crystal	symmetry	method	remark	ΔH_mix relative to Mo2TiTe6 (R-3) and Zr2TiTe6 (R-3) [meV atom⁻¹]
MoTe6TiZr	R3	PBEsol+SOC	doubtful: it includes the strain energy of another functional's geometry	34.88